| Compound | Space group | System | Method | Remark | Energy of substitution [eV] |
|---|---|---|---|---|---|
| ThCr2Si2-type BaRh2As2 | - | P_As defect, 1 in 10 | PBEsol | - | -0.50 |
| indium aluminum nitride InAlN2 | #160 | Pb_Al defect, 1 in 7 | MACE-MPA-0 (machine-learned potential) | - | 3.98 |
| barium lead hafnium oxide Ba2PbHfO6 | #225 | Ta_Pb defect, 1 in 4 | PBEsol | - | -6.41 |
| Cd5S2SeTe2 | #8 | Br_Te defect (site 2 of 2), 1 in 6 | PBEsol | doubtful: it includes the strain energy of another functional's geometry | -0.38 |
| WMoTe4 | P-6m2 | Fe substituting for Mo, 1 in 4 | MACE-MPA-0 (machine-learned potential) | doubtful: it includes the strain energy of another functional's geometry | 1.43 |
| ZrSnS4 | P2/m | As substituting for S (next to 1 Sn and 2 Zr), 1 in 16 | SevenNet-0+D3(BJ) (machine-learned potential) | - | 1.76 |
| Ti2CN | #166 | Mn_Ti defect, 1 in 14 | PBE | - | 3.01 |
| Si4GeSn3 | Cm | Bi substituting for Ge, 1 in 4 | r2SCAN | doubtful: it includes the strain energy of another functional's geometry | 1.04 |
| ruthenium iridium oxide RuIr3O8 | #65 | In_Ir defect (site 1 of 2), 1 in 6 | MACE-MPA-0 (machine-learned potential) | - | -1.23 |
| Si6C5Ge | #1 | B_C defect (site 3 of 5), 1 in 10 | PBE | - | 0.02 |
| Hf5C2N3 | C2/m | S substituting for N (site 2 of 2), 1 in 9 | LDA | doubtful: it includes the strain energy of another functional's geometry | 2.57 |
| mercury cadmium sulfide HgCdS2 | #186 | Te_S defect (next to 3 Cd and 1 Hg), 1 in 16 | SevenNet-0 (machine-learned potential) | - | 0.40 |
| PbCdSeTe | #160 | As_Se defect, 1 in 7 | PBE | doubtful: it includes the strain energy of another functional's geometry | 1.42 |
| NbMoS2Se2 | #156 | Sb_Se defect (next to 3 Mo), 1 in 8 | MS2 | doubtful: it includes the strain energy of another functional's geometry | 1.78 |
| GaAl3N4 | Pm | C substituting for N (site 2 of 4), 1 in 16 | r2SCAN | - | 4.50 |
| hafnium titanium carbide HfTiC2 | #166 | N_C defect, 1 in 14 | AM05 | doubtful: it includes the strain energy of another functional's geometry | -2.62 |
| Ge3Si3N8 | #6 | B_Si defect (site 1 of 3), 1 in 6 | PBEsol | - | 3.07 |
| Si2GeSn | #160 | Al_Si defect (next to 1 Ge and 3 Sn), 1 in 14 | PBEsol | doubtful: it includes the strain energy of another functional's geometry | 0.51 |
| Al8As7Sb | #5 | Zn_Al defect (site 2 of 4), 1 in 16 | LDA | doubtful: it includes the strain energy of another functional's geometry | 1.21 |
| indium gallium phosphide In3GaP4 | #215 | Zn_Ga defect, 1 in 4 | MACE-MPA-0+D3(BJ) (machine-learned potential) | - | 0.30 |
| MgZnGe2O6 | #146 | N_O defect (3-fold site), 1 in 24 | PBEsol | - | 4.90 |
| Zr4C3N | #166 | B_C defect (site 2 of 2), 1 in 12 | PBEsol | - | 1.04 |
| BaSrF2Cl2 | Imma | Se substituting for Cl (9-fold site), 1 in 8 | MACE-MPA-0 (machine-learned potential) | - | 2.66 |
| NbSnS2Se2 | #156 | N_S defect (next to 3 Nb), 1 in 8 | PBE+D3(BJ) | - | 1.01 |